First-principles data

compound; space group; functional; remark; result
Al₅Zn₄Mg₆Na₅S₂₀; Pc; r2SCAN; -; epitaxial strain on InP(001) (best simple match) 20.7 %
BeS(110) grown on AlInN₂(100) [wurtzite (11-20)]; -; r2SCAN+rVV10; -; "W_sep 1.02 J/m^2; shortest interatomic distance across the interface 1.57 angstrom; interfacial dipole 1.33 eV"
AlP(110) grown on HfSe₃(001); -; r2SCAN+rVV10; -; "W_sep 0.349 J/m^2; shortest interatomic distance across the interface 3.11 angstrom; interfacial dipole 0.817 eV"
Mg₂SiO₄(101) on hexagonal GaN(10-10); -; r2SCAN+rVV10 with HSE06 band edges; -; "valence-band offset (Mg₂SiO₄ minus GaN) -1.24 eV; conduction-band offset (Mg₂SiO₄ minus GaN) 2.34 eV"
ZnSe(110) grown on cubic GaN(110); -; r2SCAN+rVV10; -; "W_sep 0.762 J/m^2; shortest interatomic distance across the interface 1.98 angstrom; interfacial dipole 0.775 eV"
CuInTe₂(103) on MgO₂H₂(0001); -; r2SCAN+rVV10 with HSE06 band edges; -; "valence-band offset (CuInTe₂ minus MgO₂H₂) 0.552 eV; conduction-band offset (CuInTe₂ minus MgO₂H₂) -5.16 eV"
CuAl₂(211)/cubic ZnS(100); -; r2SCAN+rVV10 with HSE06 band edges; this method failed a lab check: a barrier's change between two metals on one substrate; "electron barrier height 1.35 eV; hole barrier height 2.06 eV"
Fe(100) grown on Ba₂SnO₄(001); -; r2SCAN+rVV10; this method failed a lab check: work of separation; W_sep 1.04 J/m^2